tetragonal MoO$_{2}$ (101)/B$_{6}$O (01$\bar{1}$2) junction | r²SCAN+rVV10 | minimum distance across the interface d$_{min}$ 1.43 angstrom | interfacial dipole -1.82 eV
Fm-3m ZrO2(111) on P-3m1 SrZn2As2(0001) | r²SCAN+rVV10 | interfacial work of separation 0.681 J m-2 | minimum distance across the interface d$_{min}$ 2.01 angstrom | interfacial dipole -0.875 eV
KH (100) on YScO$_{3}$ (001), lattice match 2 | r²SCAN+rVV10 with HSE06 band edges | VBO (KH − YScO$_{3}$) 0.280 eV | CBO (KH − YScO$_{3}$) -1.52 eV
CdI$_{2}$/CdPSe$_{3}$ heterobilayer | HSE06 with r²SCAN's spin-orbit shift | computed bandgap of CdPSe$_{3}$ 2.37 eV | computed bandgap of CdI$_{2}$ 3.12 eV
rhombohedral CuAlO$_{2}$ (01$\bar{1}$2)/InGaO$_{3}$ (11$\bar{2}$0) junction | r²SCAN+rVV10 | interfacial work of separation 1.17 J m-2 | minimum distance across the interface d$_{min}$ 1.93 angstrom | interfacial dipole 0.719 eV
CdZnTe$_{2}$ (112) [zincblende (110)] on Cu$_{2}$SiS$_{3}$ (010) | r²SCAN+rVV10 with HSE06 band edges | VBO (CdZnTe$_{2}$ − Cu$_{2}$SiS$_{3}$) 0.445 eV | CBO (CdZnTe$_{2}$ − Cu$_{2}$SiS$_{3}$) -0.531 eV
LaH$_{2}$ (110)/GaAs (110) contact | r²SCAN+rVV10 with HSE06 band edges (remark: this method failed a lab check: a barrier's change between two metals on one substrate) | electron Schottky barrier 0.342 eV | hole Schottky barrier 0.964 eV
Ibam SiS2(010) on Cmcm Sr3Sn2O7(100) | r²SCAN+rVV10 with HSE06 band edges | VBO (SiS$_{2}$ − Sr$_{3}$Sn$_{2}$O$_{7}$) -1.76 eV | CBO (SiS$_{2}$ − Sr$_{3}$Sn$_{2}$O$_{7}$) -2.02 eV
Fm-3m PaAs(100) on P-4m2 Ga2AsP(001) [zincblende (100)] | r²SCAN+rVV10 | minimum distance across the interface d$_{min}$ 2.75 angstrom | interfacial dipole -0.941 eV
C2/m As2Te3(001) on Fm-3m MgSe(100) | r²SCAN+rVV10 with HSE06 band edges | VBO (As$_{2}$Te$_{3}$ − MgSe) 0.582 eV | CBO (As$_{2}$Te$_{3}$ − MgSe) -1.29 eV
I41/amd Mo2N(001) on I-4 ZnGa2Te4(100) | r²SCAN+rVV10 | minimum distance across the interface d$_{min}$ 2.71 angstrom | interfacial dipole -1.42 eV
F-43m SiGe(110) on Pmc21 InGaN2(100) [wurtzite (11-20)] | r²SCAN+rVV10 with HSE06 band edges | VBO (SiGe − InGaN$_{2}$) 1.35 eV | CBO (SiGe − InGaN$_{2}$) 0.759 eV
YSb (100)/Cu (111) junction, lattice match 2 | r²SCAN+rVV10 | interfacial work of separation 1.85 J m-2 | minimum distance across the interface d$_{min}$ 2.62 angstrom | ΔΦ (YSb relative to Cu) -0.840 eV
KN$_{3}$ (100) on Te (10$\bar{1}$0) | r²SCAN+rVV10 with HSE06 band edges | VBO (KN$_{3}$ − Te) -1.67 eV | CBO (KN$_{3}$ − Te) 3.44 eV
NiB (010)/Ba$_{5}$Nb$_{4}$O$_{15}$ (0001) contact | r²SCAN+rVV10 with HSE06 band edges (remark: this method failed a lab check: a barrier's change between two metals on one substrate) | electron Schottky barrier 1.97 eV | hole Schottky barrier 2.13 eV
Fm-3m Al(110) on Pmc21 ScAlN2(110) [wurtzite (10-10)] | r²SCAN+rVV10 (remark: this method failed a lab check: work of separation) | interfacial work of separation 2.06 J m-2
Hf$_{3}$Te$_{2}$ (001)/Cr$_{5}$B$_{3}$ (001) junction | r²SCAN+rVV10 | interfacial work of separation 2.86 J m-2 | minimum distance across the interface d$_{min}$ 2.64 angstrom | ΔΦ (Hf$_{3}$Te$_{2}$ relative to Cr$_{5}$B$_{3}$) -0.221 eV
Si (110)/LaFeO$_{3}$ (100) junction | r²SCAN+rVV10 | interfacial work of separation 2.00 J m-2 | minimum distance across the interface d$_{min}$ 1.70 angstrom | interfacial dipole 1.30 eV
CaGa$_{2}$As$_{2}$ (10$\bar{1}$4) on AlF$_{3}$ (0001) | r²SCAN+rVV10 with HSE06 band edges | VBO (CaGa$_{2}$As$_{2}$ − AlF$_{3}$) 8.43 eV | CBO (CaGa$_{2}$As$_{2}$ − AlF$_{3}$) -1.92 eV
Fm-3m Fe3Si(110) on P-4m2 InGaAs2(112) [zincblende (110)] | r²SCAN+rVV10 (remark: this method failed a lab check: work of separation) | interfacial work of separation 2.06 J m-2
Pnma SrNbO3(010) on P63/mmc Ru(0001) | r²SCAN+rVV10 | interfacial work of separation 2.95 J m-2 | minimum distance across the interface d$_{min}$ 2.28 angstrom | ΔΦ (SrNbO$_{3}$ relative to Ru) -3.12 eV
PdGe on Cd2SeTe(110) | r²SCAN with HSE06 band edges (remark: this method failed a lab check: a barrier's change between two contacts on one III–V crystal; this method failed a lab check: a barrier's change between two nitrides or other such compounds on Si or Ge) | electron Schottky barrier -0.105 eV | hole Schottky barrier 1.20 eV
rhombohedral MoS$_{2}$ (0001)/PbF$_{2}$ (111) junction | r²SCAN+rVV10 | interfacial work of separation 0.301 J m-2 | minimum distance across the interface d$_{min}$ 3.06 angstrom | interfacial dipole -0.179 eV
MnIr (101)/Ti$_{3}$O (10$\bar{1}$0) junction | r²SCAN+rVV10 | interfacial work of separation 4.14 J m-2 | minimum distance across the interface d$_{min}$ 2.29 angstrom | ΔΦ (MnIr relative to Ti$_{3}$O) 1.80 eV